Computed values

Crystal & System & Method & Central atom–ligand distance d(Cr–O) [Å] & Central atom–ligand distance d(Cr–C) [Å] & θ_C-Cr-C [deg] & Carbon–chromium–oxygen angle [deg] & θ_O-Cr-O [deg] \\
\hline
gaseous CrO2Et2⁻ & doublet, anion of: diethyldioxochromium & ωB97X-D3(BJ) & 1.594 & 2.026 & 96 & 108 & 125 \\